First-principles data

ωB97X-D3(BJ) gives the gas-phase reaction Ru(EtCp)(dmpd) + C6H5OH → Ru(OC6H5)(EtCp) + Hdmpd (second reactant: a molecular model of a phenolic hydroxyl; surface modeled: an oxidised carbon mask, or a resist; Hdmpd: 2,4-dimethyl-1,3-pentadiene, dmpd: 2,4-dimethylpentadienyl) an entropy of activation at 298 K and 1 bar (singlet pathway, from separated reactants) of -193.1 J/(mol K) and a ΔZPE‡ (singlet, relative to separated reactants) of -11.0 kJ/mol. HSE06 on HSE06+D3(BJ) geometries gives an O atom (bonded to 4 Al at 1.81 to 2.03 Å; 3.6 Å into the amorphous Al2O3 from the interface) in a stack of amorphous-Al$_{2}$O$_{3}$/SnO(001) stack (remark: one small model of the interface) an O IAO charge (ground state) of -0.86 e. r2SCAN+rVV10//rev-vdW-DF2 gives CH$_{3}$NHCH$_{2}$(ads) → CH$_{3}$NHCH(ads) + H(ads) on Ni-terminated δ-Ni$_{2}$Si(100) (axes b < a < c) (remark: not checked against measurements) a reaction energy with each species adsorbed separately of 0.31 eV. DFT-r2SCAN gives an O atom (bonded to 1 In, 1 Ga and 1 Zn; 2.82 Å from the defect) at interstitial H (charge -1; as a hydroxyl; nearest metals Ga at 2.4 Å, Ga at 2.4 Å, Zn at 2.6 Å, Zn at 3.1 Å and Zn at 3.1 Å) in amorphous InGaZnO4 (remark: such values missed their lab check; a learned potential made the glass; metals trap two of the electrons, and in HSE06 such forms are almost never as stable as charge +1; includes a lasting rearrangement of the glass; the sign means little, as η is near 1) an oxygen-17 quadrupolar coupling C_Q of 3.99 MHz and an electric field gradient asymmetry parameter of 0.98. PBEsol (partly with r2SCAN force constants) + T-matrix and Boltzmann transport gives interstitial P in 4H-SiC (P63mc) (4H polytype, charge +1, no free-carrier scattering, 1e20 defects/cm³, averaged over directions) (remark: the same calculation in r2SCAN missed its lab check on dopants that give free carriers; the defect's scattering is probably a little low; from a small supercell, whose images affect the defect strongly) a reduction in lattice thermal conductivity at 300 K of 66 % and an additional thermal resistivity at 300 K of 4.5 m K/kW. DFT-HSE06 gives polar orthorhombic (Pca21) ZrO2 with Al on 6.25% of the cation sites and compensating vacancies on 1.56% of the O sites, with the dopants filling adjacent cation planes in turn, normal to the polar phase's b axis (stress-free, Zr30Al2O63 cell, single domain, axis 1 the long one and 3 along the polarization as counted from fluorite) (remark: not checked against measurements) a d33 of -2.7 pm/V, a d31 of -7.5 pm/V, a d32 of -1.8 pm/V, a d15 of -6.5 pm/V, a d24 of 10.4 pm/V and a piezoelectric strain coefficient d33,f of a laterally clamped film, along c of -4.55 pm/V. rev-vdW-DF2 gives an antiparallel bilayer of SnS2 sliding from AbC AcB to AbC BaC stacking (sites lettered from the bottom, anions in capitals) (remark: not checked against measurements; sensitive to the choice of valence shells) a shear domain wall energy (Frenkel-Kontorova model) of 0.758 eV/nm, a tensile domain wall energy (Frenkel-Kontorova model) of 1.227 eV/nm and a tensile domain wall width (Frenkel-Kontorova model) of 5.56 nm. r2SCAN+rVV10 gives butanethiol adsorbed on α-cristobalite SiO2(101) with 4.9 Cl per nm² (1.63 nm² cell) a d$_{min}$(S_molecule–Cl_surface) of 3.44 Å and a net Bader charge of the adsorbed molecule of 0.00 e.